LaMg₂TaN₄ (Pmn2₁, No. 31)
functional: r2SCAN
specific isochoric heat capacity cv at T = 298 K: 0.355 kJ/(kg K)

Mg₇NiSi₄O₁₆ (P-1, No. 2)
functional: r²SCAN+U
Mg RMS displacement per axis at 0 K: 0.050 Å
Ni RMS displacement per axis at 0 K: 0.039 Å
Si RMS displacement per axis at 0 K: 0.040 Å
O RMS displacement per axis at 0 K: 0.052 Å

Ca₂SeS (P4/nmm, No. 129), free holes
functional: HSE06 with spin–orbit coupling
peak thermoelectric power factor per relaxation time at room temperature: 4.9 ×10¹⁰ W/(m K² s)
peak thermoelectric power factor per relaxation time at 600 K: 12 ×10¹⁰ W/(m K² s)
peak thermoelectric power factor per relaxation time at 900 K: 21 ×10¹⁰ W/(m K² s)

LaOBr (P4/nmm, No. 129), T = 300 K
functional: r2SCAN
median speed of heat-carrying phonons along the lowest-κ direction: 1.1 km/s
median phonon lifetime (heat-carrying modes, minimum-κ direction): 8.6 ps